[DFT-r2SCAN] In3Al5N8 (Cm), Sn substituting for Al (site 4 of 5), 1 in 10: cell parameter a = 12.13 Å, unit cell dimension b = 3.275 Å, unit cell dimension c = 11.48 Å, average of the 4 shortest interatomic distances from the doping site = 2.132 Å, relative change in volume per atom = 2.984 %
[DFT-r2SCAN] In4Au5Ni (C2/m, #12): cell parameter a = 18.77 Å, unit cell dimension b = 4.030 Å, unit cell dimension c = 5.458 Å, density ρ = 12.24 g cm⁻³, mean nearest-neighbour distance = 2.690 Å, cell angle beta (conventional cell) = 99.24 °